Simulation summary

- amorphous SiO2 surface with an OH density of 4.1 nm⁻², reaction OH* + EtSH → SEt* + H2O (EtSH = ethanethiol), cell footprint 1.45 nm², gas pressure set to 10 Pa: transition-state theory on r2SCAN+rVV10 (remark: this method missed its lab check on sticking probabilities; one patch of a glass that a learned potential made; the slab has a lower form) log10(r_net / s⁻¹) per site at 150 °C, competing reactions neglected -13.1, log10(r_net / s⁻¹) per site at 250 °C, competing reactions neglected -10.7, log10(r_net / s⁻¹) per site at 350 °C, competing reactions neglected -9.0, log10(r_net / s⁻¹) per site at 450 °C, competing reactions neglected -7.8